Calculated properties

| Crystal | Symmetry | Method | Plasma frequency [eV] | Rms Fermi velocity [×10⁵ m/s] | Resistivity times mean free path [×10⁻¹⁶ Ω m²] | Lowest plasma frequency [eV] | Highest plasma frequency [eV] | Resistivity times mean free path along best axis [×10⁻¹⁶ Ω m²] |
|---|---|---|---|---|---|---|---|---|
| Al₂Ag₁₀La | Fmmm | r2SCAN | 4.36 | 5.80 | 16.3 | 3.88 | 4.76 | 14.1 |
| Sn₂RhSr₃ | Pnma | r2SCAN | 1.65 | 2.67 | 56.3 | 0.69 | 2.66 | 23.6 |
| In₉Mg₃Ca | C2/m | r2SCAN | 5.89 | 9.15 | 13.7 | 5.56 | 6.33 | 12.2 |
| Pu₅YP₆ | C2/m | r2SCAN | 1.29 | 1.40 | 69.4 | 1.22 | 1.39 | 50.9 |
| Ca5MgAu6 | Immm | r2SCAN | 4.98 | 5.78 | 13.4 | 4.29 | 5.75 | 10.8 |
| Sn₃Ru₂ | Pcca | r2SCAN | 0.52 | 2.37 | 634 | 0.43 | 0.65 | 562 |
| In₂ZnMg₈ | Immm | r2SCAN | 5.35 | 8.57 | 15.8 | 5.18 | 5.51 | 15.5 |
| PdLi₂Cl₅ | Cmcm | r²SCAN+rVV10 | 2.53 | 8.57 | 65.8 | 0.13 | 4.36 | 22.1 |